First-principles data

MoSBr [F-43m, #216], (311) surface / r²SCAN (remark: may be polar) / surface energy per unit area 0.5 J/m^2
Bi2Ca3O [Pbam, #55] / r2SCAN+rVV10 / weighted surface energy γ̄ (Wulff shape) 0.66 J/m^2 / Wulff area fraction of the main facet family 35 % / equilibrium morphology flatness 1.11 / particle elongation (Gibbs–Wulff construction) 1.03 / sphericity of the Wulff shape 0.94 / nanoparticle formation energy (size 5 nm) -1.469 eV/atom
Zr2Ni3Si [P63/mmc], (21-30) surface, no spin / PBEsol / WF 4.0 eV
GaMnNi2 [I4/mmm, #139] / r2SCAN+rVV10 / crystal density 8.48 g/cm^3 / energy relative to competing phases -39 meV per atom / cohesive energy 4.48 eV/atom / DOS at the Fermi level 0.35 per eV per atom; vs measured: GaMnNi2 (L21, Fm-3m): density = 8.09 g/cm³ (powder, X-ray density from cell 5.835 A, X-ray diffraction)
ε-VO(PO4) [Cc] / G0W0@r2SCAN / theoretical direct QP gap (G₀W₀+SOC) 3.76 eV / lowest direct bandgap relative to the fundamental bandgap (one-shot GW with spin-orbit interaction) 0.03 eV
α-sodium monouranate / a calculation of effective masses (r2SCAN on HSE06's structure, without spin-orbit coupling) / DOS effective mass of electrons m_de 17.04 mₑ / m*_DOS,h 3.34 mₑ / average effective mass of holes 3.35 mₑ / smallest splitting between the lowest and next conduction bands near the conduction band minimum 0.00 eV / electron effective mass in the lightest direction 5.15 mₑ / splitting between the spin-up and spin-down conduction band minima 0.00 eV
CaFe2O4-type La2BaO4, (010) surface / r²SCAN / F adsorption energy with the functional used in this calculation -0.445 eV
Sr4PdZn3 [Pmm2] / r²SCAN / crystal density 4.47 g/cm^3 / energy relative to competing phases 0 meV per atom / cohesive energy 2.29 eV/atom / DOS at the Fermi level 0.70 per eV per atom
Fe3In [Pm-3m], (111) surface / r²SCAN / surface energy per unit area 1.4 J/m^2
ordered Cd0.0625Zn0.9375BeTe2 [I-4m2, #119] / HSEsol / atomic volume 25 Å3/atom
Sn4CaTe5 [R-3m, #166] / r2SCAN+rVV10 / bulk modulus 46 GPa
ordered BeTe0.6Se0.4 [I-4m2, #119] / HSE06 / theoretical lowest direct bandgap 2.68 eV / theoretical electronic band gap E_g with SOC included 2.33 eV